Calculated properties

formula; case; theory; remark; average length of the bonds undergoing the stretching vibration [Å]
Ge(100)-(2×1) surface made up of H–Ge–Ge–SH dimers with all SH groups on one side of the row; band of the antisymmetric Hf-Cl stretch of Cl bonded to Hf (one mode per cell) at the reacting site after the step S-H* + HfCl4 → S-HfCl3* + HCl, simulation cell of 1.3 nm²; rev-vdW-DF2; the product may have lower forms; 2.394